{"formula": "2-atom Mn cluster on CH3-terminated Si(111), with one CH3 per top-layer Si atom", "case": "energetically best mounded or standing shape", "xc": "r²SCAN+rVV10", "remark": "may include a change of the surface itself; an atom lies within the surface", "shortest Mn-Mn distance in the cluster [Å]": 2.39, "min. distance to a surface silicon atom [Å]": 2.27, "total Hirshfeld spin moment of the cluster [μB]": 5.5, "adhesion energy relative to the free cluster frozen in its supported geometry (positive = bound) [eV]": 1.79}
{"formula": "Mn_3 on clean TiC(100)", "case": "lowest-energy structure lying parallel to the surface", "xc": "r²SCAN+rVV10", "shortest Mn-Mn distance in the cluster [Å]": 2.55, "min. distance to a surface carbon atom [Å]": 1.98, "Bader net charge on the supported cluster (positive = electron-deficient) [e]": 1.07, "total Hirshfeld spin moment of the cluster [μB]": 3.5, "adhesion energy relative to the free cluster frozen in its supported geometry (positive = bound) [eV]": 6.11}